## Ga2O3 in the amorphous phase, O atom (neighbours Ga at 1.85 Å (which has 4 O), Ga at 1.88 Å (5 O), Ga at 2.01 Å (5 O)), pristine structure from quench run 8, 1 eV line broadening, absolute energy scale set by the measured peak of ZnO
LAK with a full core hole on r2SCAN geometries results
remark: not checked against measurements; a learned potential made the glass
O K-edge XAS peak cross-section (1st of 4 peaks): 1.46 Mb
O K-edge XAS intensity at the top of peak 2 of 4 (as a cross section): 0.70 Mb
O K-edge XAS peak height (absolute cross section, 3rd of 4 peaks): 0.74 Mb
absolute height of the 4th of 4 oxygen K-edge XAS peaks: 0.33 Mb

## unmodified palladium (111), ordered monolayer of the carboxylic acid C5H10O2 (R-COOH → RCOO* + ½ H2, R = butyl), 5.09 molecules/nm², 1 per cell
optB88-vdW on rev-vdW-DF2 geometries results
remark: this kind of calculation missed its lab check; r2SCAN+rVV10's magnetism here may be an artefact; such changes were mostly too negative; noisy by about 0.05 eV
work function difference (coated minus uncoated): -1.38 eV

## gaseous MnCp(CO)2(PF3), name: dicarbonyl(cyclopentadienyl)(trifluorophosphine)manganese
ωB97M-V//ωB97X-D3(BJ) results
Mn 3d component of the MO emptied upon vertical ionization: 69 %
C 2p component of the MO emptied upon vertical ionization: 16 %
O 2p component of the MO emptied upon vertical ionization: 12 %
rms radius of the hole orbital for vertical ionization: 1.5 angstrom

## Na adatom on Au(100)
r2SCAN+rVV10 results
shortest interatomic distance to Au at the top of the lowest hopping barrier: 2.83 angstrom
h_TS of the easiest hop (zero at the clean surface's outermost atom): 2.39 angstrom
Bader charge at the transition state of the lowest-barrier hop: 0.87 e
Hirshfeld spin moment (absolute value) of the diffusing adatom at the top of the lowest hopping barrier: 0.00 Bohr magnetons

## SiH(OH)2-GeH3 + H2O + H3PO4 in water, first intermediate of Si-Ge bond hydrolysis (cluster model of SiGe), 3 further explicit waters, etchant at 1 mol/L, associative path; at this point: adduct
ωB97M-V/SMD//B3LYP-D4 results
WBI(Si–Ge_leaving): 0.86
charge of the central Si in Knizia's intrinsic atomic orbital scheme: 1.29 e
net atomic charge of the leaving Ge from IAO population analysis: 0.10 e

## amorphous InGaO_x (In/Ga = 1/2), O atom (bonded to 1 In and 2 Ga; 2.61 Å from the defect) at an O vacancy holding two H (charge 0; as two H on metals; the missing O was bonded to 3 Ga; nearest metals Ga at 1.9 Å, Ga at 2.3 Å, Ga at 2.7 Å, Ga at 3.0 Å and Ga at 3.3 Å)
HSE06 on r2SCAN geometries results
remark: such values missed their lab check; a learned potential made the glass; includes a lasting rearrangement of the glass
¹⁷O QCC (C_Q): 5.38 MHz

## atomic H adsorbed on Ru/Si-terminated CsCl-type RuSi(110) precovered with 12.3 Si per nm², 0.97 nm² cell
optB88-vdW//rev-vdW-DF2 results
remark: the same calculation in rev-vdW-DF2 missed its lab check on clean surfaces
formation energy relative to H2(g): -0.26 eV
change in adsorption energy relative to the clean surface (positive = weaker binding): -0.07 eV

## (Sc, Li) co-doped anatase TiO2 (1 Sc_Ti + 1 Li_i in 16 f.u.), lowest-energy configuration found, zero stress, space group Pmm2, ideal anatase axes a ≤ b
LDA results
remark: not checked against measurements
lattice constant a: 3.766 angstrom
lattice parameter b: 3.780 angstrom
unit cell parameter c: 9.433 angstrom
unit-cell volume per formula unit (V/Z): 33.57 Å³

## Sc,P-codoped polar orthorhombic Hf0.5Zr0.5O2 (Pca2₁) with 9.38% Sc and 9.38% P on the cation sites, zero external stress, one Hf13Zr13Sc3P3O64 SQS supercell, one domain, index 1 for the long axis and 3 for the polar axis, pointing along P relative to fluorite
HSE results
remark: not checked against measurements
piezoelectric coefficient d33: 2.7 pm/V
piezoelectric coefficient d31: -3.3 pm/V
piezoelectric coefficient d32: -3.6 pm/V
piezoelectric coefficient d15: 0.7 pm/V
piezoelectric coefficient d24: 11.0 pm/V
film piezoelectric modulus d33,f under substrate clamping, along c: 0.19 pm/V

## α-Al2O3(0001) (hydroxylated, bridging OH: 15.3 nm⁻²), band of the O-H stretch of OH bonded to Hf (3 modes per cell) at the reacting site before the step O-H* + O-Hf(OH)3* → (O)2Hf(OH)2* + H2O (earlier: HfCl4 binds at O-H and loses Cl as HCl, then H2O replaces the grafted group's Cl with OH, releasing HCl (three times)), 1.4 nm² per periodic cell
r2SCAN+rVV10 results
remark: such values missed their lab check in r2SCAN+rVV10
harmonic vibrational frequency (intensity-weighted average): 3852 cm⁻¹
fundamental frequency in the Morse oscillator model: 3666 cm⁻¹
harmonic wavenumber ν̃ of the deuterated analogue (D instead of H): 2805 cm⁻¹

## InGaZnO4 (R3m) doped with silicon to 4.9×10²⁰ atoms/cm³ (4% of the zinc sites), crystalline, Ga and Zn in distinct layers, ordered neutral dopants, lattice constants fixed at pristine r2SCAN values, dopant site symmetry m, SOC neglected
r²SCAN results
remark: not checked against measurements
root-mean-square matrix element for electron scattering by dopants, multiplied by the cell volume, at wavevector transfer 0.50 Å⁻¹ and 0.80 eV from the band edge: 49 eV Å³

## Pd substituting for Cu in amorphous Cu50Ta50, site-averaged
r²SCAN results
remark: this method missed its lab check; a learned potential made the glass; only 2 sites gave a value; sites were chosen for an easy hop of the host's atom
vacancy-assisted diffusion activation energy measured from the Cu self-diffusion value (difference of migration barriers, less the binding to the vacancy): -0.12 eV

## gas-phase dissociative ionization e⁻ + RuH(iPr-amd)(CO)2 → RuH(CO)2 + iPr-amd⁺ (rearranged) + 2 e⁻, iPr-amd: N,N'-diisopropylacetamidinato
ωB97M-V//ωB97X-D3(BJ) results
remark: not checked against measurements
thermochemical threshold at 0 K: 9.65 eV

## CH3CH2OH* → CH3CH2O* + H* on Ru(0001) with 3.1 nm⁻² of preadsorbed N,N'-dimethylacetamidinate, 1.59 nm² cell, Me-amd: N,N'-dimethylacetamidinate
harmonic transition-state theory on r2SCAN+rVV10//rev-vdW-DF2 results
remark: the same calculation in rev-vdW-DF2 missed its lab check on clean surfaces' barriers; any barrier to entering the layer is left out
log₁₀ of the reaction probability per gas-surface collision at 300 °C, without blocking by the layer: -3.6

## Si0.5Ge0.5(100)-(2×1), with one H on each dimer atom, then modified (H replaced by F: 1.6 per nm²), recoil ejection of SiF from the surface, kick along the outward normal to the group SiF as a whole, which has 1 Si-Si and 2 Si-Ge bonds to the surface and whose Si lies 1.55 Å below the highest atom, 1.22 nm² cell at 0 K
PBEsol on r2SCAN geometries results
remark: not checked against measurements
frozen-fragment dissociation energy for loss of neutral SiF: 6.00 eV

## gas-phase abstraction Mo((CH3)3CN)2Cl2 + CH3 → Mo((CH3)3CN)2Cl + CH3Cl
PW6B95-D3(BJ)//ωB97X-D3(BJ) results
remark: the same calculation in ωB97M-V missed its lab check on transition metals' reaction enthalpies
enthalpy change of the reaction at 298 K: 55.3 kJ/mol

## SiO2(101) (α-cristobalite, single SiOH: 4.9 nm⁻²), C atom (in C6H15HfN2; bonded to 3 H and N; one of 2 alike) of the adsorbed product of the step O-Hf(NEtMe)3* → O-Hf(NEtMe)(NMeCHMe)* + HNEtMe (earlier: Hf(NEtMe)4 binds at O-H and loses NEtMe as HNEtMe), 0.61 nm⁻² coverage
r2SCAN ΔSCF on r2SCAN+rVV10 geometries results
remark: not checked against measurements; the product may have lower forms
C 1s binding-energy shift relative to gas-phase Hf(NEtMe)4 (C bonded to 3 H and N), averaged over 4 atoms of this kind: -0.28 eV
initial-state component of the C 1s core-level shift (CLS) with respect to C bonded to 3 H and N in the free Hf(NEtMe)4 molecule, averaged over the 4 such atoms: 0.07 eV
ΔE_FS(C 1s) vs. ⟨C(3 H, N)⟩ over 4 atoms in Hf(NEtMe)4(g): -0.35 eV

## unfunctionalized GaN(10-10), ordered monolayer of the amine C18H39N (R-NH2 → RNH2*, R = octadecyl)
rev-vdW-DF2 results
remark: not checked against measurements; a small difference, which magnifies errors; at one density or more, protons moved, so the layer isn't quite the equation's product
incremental reaction energy per added molecule (2.43 → 3.04 nm⁻², negative if exothermic): -3.7 eV
incremental reaction energy per added molecule (3.04 → 4.06 nm⁻², negative if exothermic): -2.9 eV

## gas-phase oxygen transfer Ir(hfac)(CO) + N2O → IrO(hfac)(CO) + N2, hfac: hexafluoroacetylacetonate
r2SCAN-D4//ωB97X-D3(BJ) results
remark: the same calculation in ωB97M-V missed its lab check on activation energies; strong spin-orbit coupling is left out; a far lower saddle may exist
Δ‡H at 298 K (triplet PES, referenced to separated reactants): 64.2 kJ/mol

## H-covered 3C-SiC(001)(2×1), reaction Al(CH3)3(g) + H* → Al(CH3)2* + CH4(g) (exchange with a surface group; the two bonds swap partners) at a surface Si atom, in-plane supercell area 1.52 nm²
transition-state theory on r2SCAN+rVV10 results
remark: not checked against measurements
log10 of the rate coefficient in s⁻¹ for crossing the barrier out of the adsorbed state at 1100 °C: 8.2
log10 of the rate coefficient in s⁻¹ for crossing the barrier out of the adsorbed state at 1350 °C: 8.9

## a-Al2O3 between molybdenum (110) contacts, Al atom (bonded to 4 O at 1.70 to 1.82 Å; 5.2 Å into the amorphous Al2O3 from the electrode's outer plane) in a stack
r2SCAN ΔSCF results
remark: atoms' shifts narrowly missed their lab check; one small model of the interface; the stack has a lower, rebuilt form; the shift's zero is unsure by a few tenths of an eV; the frozen core made Al's shifts 12% off in test molecules
ΔE_B(Al 2p) relative to the a-Al2O3 average taken 3–5.5 Å from the metal electrode: -0.24 eV

## HfCp(NMe2)3 adsorbed on bare β-Mo2N(001), coverage 0.69 per nm², intact
r2SCAN+rVV10 results
remark: this method missed its lab check; partly dissociated, with a bond stretched by over 18%; the surface is metastable, as it has a lower form
ΔE_ads (negative means binding): -3.89 eV

## glassy GaF3, reaction Ga* + NH3(g) → Ga(NH3)* at a top Ga atom (originally bonded to 5 F), 1.39 nm² slab cell
HSE06-D3(BJ)//r2SCAN+rVV10 results
remark: not checked against measurements; one site of one small amorphous model
ligand-uptake reaction energy: -1.55 eV

## amorphous InZnO_x (In/Zn = 5/1), In atom (bonded to 4 O at 2.06 to 2.14 Å), defect-free, melt-quenched sample 5
r2SCAN with semicore states results
remark: such values missed their lab check, which had only other elements; a learned potential made the glass
indium-115 quadrupolar coupling C_Q: 403 MHz

## initially bare RuAl(110), after adsorbing 8.0 O per nm², reaction 1/2 O2(g) → O(surface), 1.00 nm² cell
r2SCAN+rVV10 results
remark: this method missed its lab check; a rebuilt layer, which a real surface needn't reach; r2SCAN+rVV10's magnetism here may be an artefact
mean energy change of the reaction on going from 4.0 nm⁻² to this coverage: -3.72 eV

## the aqueous conversion of [Cu(C2H4NO2)3]⁻ (distorted square pyramidal, doublet, ligand bound by 3 amine N and 2 carboxyl O) to [Cu(C2H4NO2)3(H2O)]⁻ (square pyramidal, doublet, ligand bound by 3 amine N and 1 carboxyl O), balanced by liquid water; ligand, in any protonation state: glycinate
ωB97M-V/SMD//B3LYP-D4 with no outer waters results
remark: not checked against measurements
Gibbs energy change under standard-state conditions at 25 °C: 20.1 kJ/mol

## pristine m-HfO2(-111), ordered monolayer of the carboxylic acid C7H5F9O2 (R-COOH → RCOO* + H*, R = 1H,1H,2H,2H-perfluorohexyl, H* on a surface anion)
r2SCAN+rVV10 on rev-vdW-DF2 geometries results
remark: this kind of calculation missed its lab check
preferred areal density based on per-molecule energy (2.29 versus 3.44): 2.29 molecules/nm²

## In-Ga-Zn oxide (amorphous, 3:1:1 metal atomic ratio), O atom (bonded to 2 In and 1 Zn; 2.96 Å from the defect) at an O vacancy holding one H (charge +1; as H on metal; the missing O was bonded to 3 In and 1 Zn; nearest metals In at 2.1 Å, In at 2.2 Å, Zn at 2.6 Å, In at 2.7 Å and Zn at 2.9 Å)
r²SCAN results
remark: such values missed their lab check; a learned potential made the glass
¹⁷O QCC (C_Q): 4.46 MHz
asymmetry parameter η of the electric field gradient tensor: 0.81

## the Σ27 (115)[1-10] symmetric tilt grain boundary in bcc Ta
LAK + Landauer transport results
remark: the same calculation in r2SCAN missed its lab check; may depend on the cell's size
resistance-area product: 1.16 fΩ m²
average reflection probability R: 66.1 %
area-normalised Landauer conductance, G/A: 0.5702 ×10¹⁵ S/m²

## vapor-phase ligand metathesis of W(CH3)6 with SiH2Cl2 giving W(CH3)5Cl and SiH2ClCH3
PW6B95-D3(BJ)//ωB97X-D3(BJ) results
remark: not checked against measurements
enthalpy change of the reaction at 298 K: -70.3 kJ/mol

## In-Ga-Zn oxide (amorphous, 2:1:3 metal atomic ratio), O atom (bonded to 3 In; 3.00 Å from the defect) at an O vacancy (charge +2; the missing O was bonded to 2 In and 1 Zn; nearest metals Zn at 2.1 Å, In at 2.4 Å, In at 2.8 Å, Zn at 3.1 Å and Zn at 3.1 Å)
HSE06 on r2SCAN geometries results
remark: such values missed their lab check; a learned potential made the glass; includes a lasting rearrangement of the glass
¹⁷O QCC (C_Q): 4.58 MHz

## PtF* + * → Pt* + F* on Pt(111), with * a surface site
harmonic transition-state theory on r2SCAN+rVV10//rev-vdW-DF2 results
remark: the same calculation in rev-vdW-DF2 missed its lab check on barriers
lg(k_fwd/s⁻¹) at 200 °C: 2.2
lg(k_fwd/s⁻¹) at 300 °C: 4.0
lg(k_fwd/s⁻¹) at 400 °C: 5.2
log10 of the backward rate constant in site⁻¹ s⁻¹ at 300 °C and unit coverages: 11.4